At the r²SCAN level, YInS3 (R-3, No. 148) shows an E_form of -1.54 eV per atom.
At the r²SCAN level, Hf3FeRu2 (P4/mmm, No. 123) shows an E_form of -0.62 eV per atom.
At the r²SCAN level, SrCaCd2O4 (Cmmm, No. 65) shows an E_form of -2.16 eV per atom.
According to r²SCAN, BaCu2Ga3 (P6/mmm) has an E_form of -0.27 eV per atom.
According to r²SCAN, Y5Au2 (C2/c, No. 15) has an E_form of -0.58 eV per atom.
At the r²SCAN level, La2CoGa2 (C2/m, No. 12) shows an E_form of -0.47 eV per atom.
At the r2SCAN+U level, AgPuO4 (C2/m, No. 12) shows an E_form of -1.74 eV per atom.
At the r²SCAN level, Ba3Sn4Ge2 (C2/m, No. 12) shows an E_form of -0.66 eV per atom.